Simulation summary

Q: What does DFT (LDA) give for NbV$_5$ (Cmmm)?
A: The density of states within about 0.2 eV of the Fermi energy is 1.687 states/eV per atom.

Q: What does rev-vdW-DF2 give for ordered WS$_{0.5}$Se$_{1.5}$ (P3m1)?
A: The ΔE$_f$ is -0.65 eV per atom.